Computed values

LAK ΔSCF on r2SCAN geometries run on TiN(111)/o-Hf0.5Zr0.5O2/TiN(111) heterostructure with extra O at an areal density of 5.6 nm⁻², Ti atom (bonded to 2 N at 2.07 Å, 3 O at 2.07 to 2.29 Å and 1 F at 2.22 Å; bonded to the added F; in the electrode's outer plane that the polarization points towards) at F on N's site (1.0 Å into the electrode from the electrode's outer plane that the polarization points towards) in a stack (remark: atoms' shifts narrowly missed their lab check; one small model of the interface; the oxide has a head-to-head domain wall) finished: XPS binding-energy shift of Ti 2p from the same atom's defect-free value = -0.36 eV
PBEsol ΔSCF on r2SCAN geometries run on monoclinic ZrO2(010) between TiN(001) electrodes with 5.5 more O per nm², Ti atom (bonded to 1 O at 1.98 Å and 5 N at 2.03 to 2.18 Å; 2.9 Å from the defect's centre; in the electrode's outer plane) at N on O's site (0.7 Å outside the electrode's outer plane) in a stack (remark: atoms' shifts narrowly missed their lab check; one small model of the interface; includes a wider rearrangement of the stack; atoms move off their sites) finished: XPS binding-energy shift of Ti 2p from the same atom's defect-free value = -0.56 eV, Ti 2p binding-energy shift excluding final-state screening, vs. the same atom with no defect = -0.60 eV, Ti 2p chemical shift due to final-state effects, relative to the same atom in the defect-free system = 0.04 eV
HSE06 ΔSCF on r2SCAN geometries run on rutile titania in P42/mnm, No. 136, complex of Ti-site Ga and Ti-site Ga, charge -2, atom: Ti with 6 O at 1.85 to 2.09 Å, 3.5 Å from the defect (remark: such values missed their lab check, which had only other elements) finished: Ti 2p BE shift vs. pristine crystal = -0.17 eV